DFT results

r2SCAN+rVV10 predicts that PaCo2 [P-3m1] has a ΔEf of 0.04 eV/atom.

r²SCAN gives Ca2GaSb(BO3)4 [P-1] a shear modulus of 62 GPa and an elastic modulus (E) of 160 GPa.

r²SCAN predicts that Nd12Al3Zr2N12 [P-3m1] has an atomic volume of 17.3 Å3/atom.

r2SCANh gives Ca7CuZn8O16 [P21] (remark: the magnetic order is undecided) a maximum local moment m_max of 0.69 Bohr magnetons, a magnetisation μ0M of 0.03 T and an energetic preference for ferromagnetism over the lowest-lying alternative ordering of 1 meV per magnetic atom.

GGA-PBEsol predicts that BaNiC2 [P4/nmm] has an atomic volume of 20.3 Å3/atom.

r²SCAN predicts that Ti9C6Bi2 [C2/m] has a crystallographic density Dx of 6.44 g/cm3, a decomposition energy ΔEd (compound minus competing phases) of 9 meV atom⁻¹, a crystal binding energy relative to isolated atoms of 6.26 eV/atom and a DOS at the Fermi level of 0.43 per eV per atom.

r2SCAN+rVV10 gives BC8 elemental tin a crystallographic density Dx of 6.24 g/cm3, a decomposition energy ΔEd (compound minus competing phases) of 77 meV atom⁻¹ and a DOS at the Fermi level of 0.19 per eV per atom. In the lab, Sn (white tin, I41/amd) shows a density of 7.3 g/cm³ (293 K).

r2SCAN+rVV10 predicts that Ba2TaAs3 [Cmcm] has an atomic volume of 28.2 Å3/atom.